{"compound": "In-doped MgZnO2 (Pmc2₁), 6.25% In_Mg, 1.3×10²¹ cm⁻³", "system": "ordered alloy, periodic array of neutral dopants, at the undoped r2SCAN lattice, site symmetry m", "method": "r²SCAN", "remark": "not checked against measurements", "average In nearest-neighbor distance [Å]": 2.083, "distance from In to its closest neighboring atom [Å]": 2.074, "longest In nearest-neighbor bond length [Å]": 2.100, "off-site displacement of the indium atom [Å]": 0.01, "mean NN distance dNN of the replaced atom (undoped host) [Å]": 1.964}
{"compound": "ZnTe (space group F-43m) doped with In to 1.1×10²¹ cm⁻³ (6.25% substitution of Zn)", "system": "ordered array of neutral impurities with -43m local symmetry, at the pure host's r2SCAN+rVV10 lattice parameters", "method": "r²SCAN", "remark": "not checked against measurements", "average In nearest-neighbor distance [Å]": 2.898, "off-site displacement of the indium atom [Å]": 0.00, "mag. moment/dopant [Bohr magnetons]": 0.92, "mean NN distance dNN of the replaced atom (undoped host) [Å]": 2.633}
{"compound": "wurtzite-phase CdS (P6_3mc) with an In concentration of 2.8×10²⁰ cm⁻³ (1.39% of the Cd sites)", "system": "ordered array of neutral impurities with 3m local symmetry, at the pure host's r2SCAN+rVV10 lattice parameters", "method": "r²SCAN", "remark": "not checked against measurements", "average In nearest-neighbor distance [Å]": 2.492, "distance from In to its closest neighboring atom [Å]": 2.491, "longest In nearest-neighbor bond length [Å]": 2.495, "off-site displacement of the indium atom [Å]": 0.00, "mean NN distance dNN of the replaced atom (undoped host) [Å]": 2.534}